{"compound": "orthorhombic WRuIr2", "space_group": "Amm2", "method": "LDA", "density of states within about 0.2 eV of the Fermi level [states/eV per atom]": 0.428}
{"compound": "RuPt5", "space_group": "C2/m", "method": "r2SCAN+SOC", "density of states within about 0.2 eV of the Fermi level [states/eV per atom]": 1.289}
{"compound": "ReGe", "space_group": "P213", "system": "on the lattice of ReSi", "method": "r2SCAN", "density of states within about 0.2 eV of the Fermi level [states/eV per atom]": 0.616}
{"compound": "trigonal Hf2Ti2C", "space_group": "P-3m1", "method": "HSEsol", "density of states within about 0.2 eV of the Fermi level [states/eV per atom]": 0.409, "shear modulus (Hill average) [GPa]": 94.06, "Young's modulus (Hill average) [GPa]": 229.8, "elastic constant C11 [GPa]": 300.1, "elastic constant C12 [GPa]": 85.41, "elastic constant C13 [GPa]": 54.06}
{"compound": "orthorhombic La2Al3Ge", "space_group": "Pmm2", "method": "OFR2", "remark": "doubtful", "density of states within about 0.2 eV of the Fermi level [states/eV per atom]": 0.366}
{"compound": "tetragonal Nb2MoRu4Ir", "space_group": "P4/mmm", "method": "LDA", "density of states within about 0.2 eV of the Fermi level [states/eV per atom]": 1.034}
{"compound": "dhcp palladium", "method": "HSE06", "density of states within about 0.2 eV of the Fermi level [states/eV per atom]": 1.504, "mean Fermi velocity [10⁵ m/s]": 3.044}
{"compound": "orthorhombic FePt3B2", "space_group": "Fmm2", "system": "with the lattice vectors of FeNi3B2", "method": "PBEsol", "density of states within about 0.2 eV of the Fermi level [states/eV per atom]": 0.456, "spin polarisation near the Fermi level [%]": 8.91, "largest spin moment on one atom [μB]": 0.353}
{"compound": "Ta2PdSb3", "space_group": "P-4m2", "method": "PBEsol", "density of states within about 0.2 eV of the Fermi level [states/eV per atom]": 0.651, "shear modulus (Hill average) [GPa]": 62.36, "Young's modulus (Hill average) [GPa]": 163.8, "elastic constant C11 [GPa]": 191.9, "elastic constant C12 [GPa]": 130.6, "elastic constant C13 [GPa]": 106.3}
{"compound": "tetragonal La2Co2AlSi", "space_group": "P4mm", "method": "PBEsol", "density of states within about 0.2 eV of the Fermi level [states/eV per atom]": 0.651, "shear modulus (Hill average) [GPa]": 34.67, "Young's modulus (Hill average) [GPa]": 87.93, "elastic constant C11 [GPa]": 139.2, "elastic constant C12 [GPa]": 52.89, "elastic constant C13 [GPa]": 36.97}
{"compound": "hexagonal ScNiAl", "space_group": "P-62m", "method": "rev-vdW-DF2", "density of states within about 0.2 eV of the Fermi level [states/eV per atom]": 0.816}
{"compound": "rocksalt indium(III) arsenide", "space_group": "Fm-3m", "system": "-4.5% [110] uniaxial strain, lateral dimensions fixed", "method": "HSE06", "density of states within about 0.2 eV of the Fermi level [states/eV per atom]": 0.445, "mean Fermi velocity [10⁵ m/s]": 8.958, "uniaxial stress, positive in tension [GPa]": -6.174}
{"compound": "tetragonal Y2PdAg", "space_group": "P4/mmm", "system": "-1% equibiaxial strain in (110)", "method": "HSE06", "remark": "doubtful", "density of states within about 0.2 eV of the Fermi level [states/eV per atom]": 0.568, "mean Fermi velocity [10⁵ m/s]": 6.664}
{"compound": "CaAuLi", "space_group": "Imm2", "method": "r2SCAN+SOC", "density of states within about 0.2 eV of the Fermi level [states/eV per atom]": 0.446}
{"compound": "monoclinic TiTaWMo", "space_group": "Pm", "method": "rev-vdW-DF2", "density of states within about 0.2 eV of the Fermi level [states/eV per atom]": 1.038, "mean Fermi velocity [10⁵ m/s]": 3.935}
{"compound": "Ta2NbRu", "space_group": "P4/mmm", "system": "-2.25% biaxial strain in the (100) plane", "method": "HSEsol+SOC", "density of states within about 0.2 eV of the Fermi level [states/eV per atom]": 0.403, "mean Fermi velocity [10⁵ m/s]": 6.474, "energy relative to the unstrained cell [meV/atom]": 21.44, "mean in-plane stress, positive in tension [GPa]": -9.202}